Calculated properties

With harmonic transition-state theory on rev-vdW-DF2, we obtain for the formation of Mo(NH2)* and HF* from Mo(NH2)(HF)* on the Mo/N-terminated (001) facet of β-phase Mo2N (remark: this method missed its lab check on barriers; only an estimate, as no saddle converged) a decadic logarithm of the forward rate coefficient in s⁻¹ at 200 °C of 10.1, a decadic logarithm of the forward rate coefficient in s⁻¹ at 300 °C of 10.6, a decadic logarithm of the forward rate coefficient in s⁻¹ at 400 °C of 11.0 and a log10 of the backward rate constant in site⁻¹ s⁻¹ at 300 °C and unit coverages of 11.5.
With harmonic transition-state theory on rev-vdW-DF2, we obtain for AlF_ads → Al_ads + F_ads on the (211) surface of rhodium (remark: this method missed its lab check on barriers) a decadic logarithm of the forward rate coefficient in s⁻¹ at 200 °C of -5.3, a decadic logarithm of the forward rate coefficient in s⁻¹ at 300 °C of -2.2, a decadic logarithm of the forward rate coefficient in s⁻¹ at 400 °C of 0.0, a log10 of the backward rate constant in site⁻¹ s⁻¹ at 300 °C and unit coverages of 8.9 and a reactive sticking coefficient at 300 °C (log10) of 0.0.
With harmonic transition-state theory on r2SCAN+rVV10//rev-vdW-DF2, we obtain for the elementary step CH2C(CH2)CCH* → CH2C(CH)CCH* + H* on the Ru/Si-terminated (110) surface of RuSi in the CsCl structure type (remark: the same calculation in rev-vdW-DF2 missed its lab check on barriers) a decadic logarithm of the forward rate coefficient in s⁻¹ at 200 °C of 6.6, a decadic logarithm of the forward rate coefficient in s⁻¹ at 300 °C of 7.9, a decadic logarithm of the forward rate coefficient in s⁻¹ at 400 °C of 8.8 and a log10 of the backward rate constant in site⁻¹ s⁻¹ at 300 °C and unit coverages of 8.8.
Calculations on cyclo[CH(O)CHCHCHCHCH]* decomposition to C6H6* and adsorbed atomic oxygen on the (0001) surface of ruthenium with harmonic transition-state theory on r2SCAN+rVV10//rev-vdW-DF2 (remark: the same calculation in rev-vdW-DF2 missed its lab check on barriers) yield a decadic logarithm of the forward rate coefficient in s⁻¹ at 200 °C of 8.0, a decadic logarithm of the forward rate coefficient in s⁻¹ at 300 °C of 8.9, a decadic logarithm of the forward rate coefficient in s⁻¹ at 400 °C of 9.6 and a log10 of the backward rate constant in site⁻¹ s⁻¹ at 300 °C and unit coverages of -5.4.
With harmonic transition-state theory on RPBE//rev-vdW-DF2, we obtain for the reaction HCO* → CO* + H* on Si-terminated tetragonal MoSi2(112) a decadic logarithm of the forward rate coefficient in s⁻¹ at 200 °C of 6.7, a decadic logarithm of the forward rate coefficient in s⁻¹ at 300 °C of 8.1, a decadic logarithm of the forward rate coefficient in s⁻¹ at 400 °C of 9.1 and a log10 of the backward rate constant in site⁻¹ s⁻¹ at 300 °C and unit coverages of 6.1.
Calculations on the dissociation of adsorbed Al(C2H5)3 into adsorbed Al(C2H5)2 and C2H5 on the Al-terminated Al3Ta(110) surface with harmonic transition-state theory on RPBE//rev-vdW-DF2 (remark: it probably has a faster way to split; an earlier saddle may be higher) yield a decadic logarithm of the forward rate coefficient in s⁻¹ at 200 °C of 13.0, a decadic logarithm of the forward rate coefficient in s⁻¹ at 300 °C of 13.1, a decadic logarithm of the forward rate coefficient in s⁻¹ at 400 °C of 13.1, a log10 of the backward rate constant in site⁻¹ s⁻¹ at 300 °C and unit coverages of 9.3 and a reactive sticking coefficient at 300 °C (log10) of -6.0.
With harmonic transition-state theory on optB88-vdW//rev-vdW-DF2, we obtain for the dissociation of adsorbed SiHOH into adsorbed OH and SiH on the Si-terminated Mo5Si3(110) surface (remark: the same calculation in rev-vdW-DF2 missed its lab check on barriers) a decadic logarithm of the forward rate coefficient in s⁻¹ at 200 °C of 2.6, a decadic logarithm of the forward rate coefficient in s⁻¹ at 300 °C of 4.3, a decadic logarithm of the forward rate coefficient in s⁻¹ at 400 °C of 5.4 and a log10 of the backward rate constant in site⁻¹ s⁻¹ at 300 °C and unit coverages of 5.8.
With harmonic transition-state theory on RPBE//rev-vdW-DF2, we obtain for the reaction SiCl3I* → SiCl2I* + Cl* on Si-terminated NiSi2(111) (remark: the reactant is unbound in this method, so this means little) a decadic logarithm of the forward rate coefficient in s⁻¹ at 200 °C of 2.6, a decadic logarithm of the forward rate coefficient in s⁻¹ at 300 °C of 4.5 and a decadic logarithm of the forward rate coefficient in s⁻¹ at 400 °C of 5.9.